Calculated properties

| compound | space group | system | theory | remark | result |
|---|---|---|---|---|---|
| Pt2 S8 Sn1 Ti1 | C2/m, no. 12 | (001) plane strained biaxially by +3.6% | MACE-MPA-0 (machine-learned potential) | - | E<sub>strain</sub> 12.57 meV atom⁻¹; mean in-plane stress (negative in compression) 2.526 GPa |
| Cu1 Fe6 Pt1 | P4/mmm, no. 123 | - | PBEsol | - | volume per atom 11.7 A^3/atom |
| S6 Sn2 V1 | - | 2D form, under an in-plane biaxial strain of -1% | PET-OMat-S (machine-learned potential) | - | E<sub>strain</sub> 1.973 meV atom⁻¹; mean normal membrane stress (tension positive) -0.862 N/m |
| Ba3 Hf2 O8 Sr1 | Amm2, no. 38 | - | MACE-MPA-0 (machine-learned potential) | - | volume per atom 16.8 A^3/atom |
| InTe (indium(II) telluride) | - | 2D form | PBEsol | - | mean nearest-neighbour distance 2.803 angstrom; distance between the outermost atomic planes 5.543 angstrom; lattice parameter along the a axis 4.286 angstrom; average nearest-neighbor distance at the 3-coordinate Te site 2.837 angstrom |
| Co1 Cu1 Te4 | P2<sub>1</sub>/c, no. 14 | (001) plane strained biaxially by +3% | PBEsol | - | longest Cu bond length in the first coordination shell 2.871 angstrom; strain perpendicular to the (001) plane -1.600 % |
| TiNbCGe | R3m | - | PBEsol | - | average DOS within approximately ±0.2 eV of the Fermi level 0.567 states/eV per atom; average Fermi velocity 4.325 10⁵ m/s |
| Cu2CdO4 | R3m | - | PBEsol | doubtful: it includes the strain energy of another functional's geometry | total energy with respect to the I41/amd structure 95.35 meV atom⁻¹ |
| 1T-HfSe2 | P-3m1 | +1.5% biaxial strain in the (0001) plane | LDA | - | volume per atom 23.9 A^3/atom |
| TiPSe3 | R-3 | - | r2SCAN | - | net magnetic moment μ 0.21 Bohr magnetons per atom |
| Ge1 O6 Si2 | C222, no. 21 | - | HSE06+D3(BJ) | - | calculated energy gap 6.19 eV |
| Ta<sub>3</sub>AlC<sub>2</sub> MAX phase | - | - | LDA | - | average DOS within approximately ±0.4 eV of the Fermi level 0.197 states/eV per atom |